Simulation summary

[rev-vdW-DF2] WMo3S2Te6 in Imm2, +1.5% biaxial strain in the (010) plane: harmonic mean of the directional hole effective masses = 1.298 m0, mean in-plane normal stress in the tension-positive convention = 2.442 GPa
[r²SCAN] Zn₂PbCs₂S₄ in C2/m, biaxially strained by +1.6% in the (001) plane: harmonic mean of the directional hole effective masses = 1.226 m0, median of the energy distribution of optical transitions = 5.603 eV, ΔE vs. the undeformed cell = 2.512 meV per atom, mean in-plane normal stress in the tension-positive convention = 0.987 GPa
[BEEF-vdW] CsRbK4I6 in C2/m: harmonic mean of the directional hole effective masses = 1.234 m0
[MS2] Li2MnSiSe4 in I-42m (remark: doubtful): harmonic mean of the directional hole effective masses = 1.889 m0